First-principles data

adsorbate-free Rh (111) facet, C atom (in C8H10O2Ru; bonded to 3 H and C; one of 2 alike) of the adsorbed product of the step Ru(dmbd)(CO)3 → Ru(dmbd)(CO)2* + CO* (dmbd = 2,3-dimethylbutadiene), coverage 1.01 per nm² by r2SCAN on r2SCAN+rVV10 geometries (remark: the product may have lower forms; a charge-transfer final state, so the main line may lie higher) -> final-state Bader charge of C, including the core-hole charge -1.13 e, increase in the adsorbate's Bader electron population with the core hole (an overestimate of the charge transfer) 0.78
clean (100) surface of TiN, reaction [C5H7O2]* + Zr(NMe2)4 → NMe2* + [C5H7O2]Zr(NMe2)3* (Zr(NMe2)4 = tetrakis(dimethylamido)zirconium) at a full inhibitor layer of acetylacetone (enol) (bound by Hacac → C5H7O2* + ½ H2; 3.4 per nm²), 1.78 nm² cell, gas at 10 Pa by transition-state theory on r2SCAN+rVV10 (remark: not checked against measurements; from a constrained structure, not a true saddle; with estimated vibrations) -> log10 γ (γ = reaction probability per collision) at 250 °C -42.2
aqueous species Fe(NH3)5(H2O)³⁺, octahedral, doublet by ωB97M-V/SMD//B3LYP-D4 with no outer waters -> lowest Wiberg bond order from Fe to ammonia 0.39, highest Wiberg bond order from Fe to ammonia 0.46, Fe–OH2 Wiberg bond index 0.29
amorphous InGaZnO4 (a-InGaZnO4), O atom (bonded to 1 In, 1 Ga and 1 Zn; 2.75 Å from the defect) at an O vacancy holding one H (charge -1; as H on metal; the missing O was bonded to 1 Ga and 2 Zn; nearest metals Zn at 1.9 Å, Ga at 2.0 Å, Zn at 2.1 Å, Ga at 2.6 Å and Zn at 2.9 Å) by DFT-r2SCAN (remark: such values missed their lab check; a learned potential made the glass; metals trap two of the electrons, and in HSE06 such forms are almost never as stable as charge +1; includes a lasting rearrangement of the glass) -> oxygen-17 quadrupolar coupling C_Q 3.39 MHz, EFG asymmetry parameter η 0.32
amorphous SiO2 surface with 4.1 OH groups per nm², band of the O-H stretch of OH bonded to Si (2 modes per cell) at the reacting site before the step O-H* + SiMe3Cl → O-SiMe2Cl* + CH4, 1.5 nm² cell by DFT-PBEsol (remark: not checked against measurements; one small patch, and a learned potential made the glass; rough, from few k-points) -> IR intensity per cell summed over both in-plane directions 160 km/mol
anatase TiO2, (001) film at 0% biaxial strain, space group I41/amd by r2SCAN+rVV10 (remark: not checked against measurements) -> deformation energy vs. the unstressed lattice 0.0 meV per formula unit, mean of the two in-plane principal stresses (tension taken as positive) 0.0 GPa
α-Si3N4, Sc_Si, on the 6c site with 4 N neighbours at a mean 1.74 Å by DD-RSH-CAM (remark: this charge state isn't settled) -> shortest Sc–N separation, defect charge +1 2.00 Å, off-center displacement of Sc (charge state +1) 1.64 Å, shortest Sc–N separation, defect charge -1 1.98 Å, off-center displacement of Sc (charge state -1) 0.14 Å, shortest Sc–N separation, defect charge -3 1.98 Å, off-center displacement of Sc (charge state -3) 0.15 Å
amorphous Ga-Zn oxide (Ga:Zn = 1:1), O atom (neighbours Zn at 1.95 Å (which has 4 O), Ga at 1.97 Å (4 O), Zn at 2.00 Å (4 O), Ga at 2.01 Å (4 O); 2.06 Å from the defect) at an O vacancy (charge +2; the missing O was bonded to 1 Ga and 2 Zn; nearest metals Ga at 1.8 Å, Zn at 2.1 Å, Zn at 2.2 Å, Ga at 3.2 Å and Zn at 3.5 Å) by r2SCAN ΔSCF (remark: not checked against measurements; a learned potential made the glass; without the cell's charged background, about 0.2 eV higher per unit of positive charge) -> ΔEB(O 1s) with respect to the pristine-film O average 1.34 eV